low-density a-InGaZnO4 model with ρ = 5.53 g·cm⁻³, In atom (bonded to 5 O at 2.04 to 2.28 Å), pristine structure from quench run 8 | LAK on r2SCAN geometries (remark: such values missed their lab check, which had only other elements; a learned potential made the glass) | quadrupole coupling C_Q of ¹¹⁵In: 301 MHz